amorphous mixed oxide of indium, gallium and zinc in the atomic proportions 3:1:1, O atom (bonded to 2 In and 2 Ga at 1.95 to 2.47 Å), defect-free, melt-quenched sample 6; r²SCAN (remark: such values missed their lab check; a learned potential made the glass); ¹⁷O QCC (C_Q) 1.30 MHz; electric-field-gradient (EFG) asymmetry η 0.61